Ga2Te3 (I41md), at 600 K / r2SCAN+rVV10 / frequency below which heat is carried (50%): 20 cm-1 / frequency below which heat is carried (90%): 102 cm-1
C6H8AgN3O2 (P2_1, No. 4), electrons as charge carriers / HSE06 + spin-orbit coupling / Seebeck coefficient at 900 K (doping 1e+18 per cm³): -732 μV/K / Seebeck coefficient at 900 K (doping 1e+19 per cm³): -534 μV/K / Seebeck coefficient at 900 K (doping 1e+20 per cm³): -335 μV/K / Seebeck coefficient at 900 K (doping 1e+21 per cm³): -135 μV/K